Zr3Tc2In (space group P4/mmm) | r2SCAN+rVV10 | compression modulus 145 GPa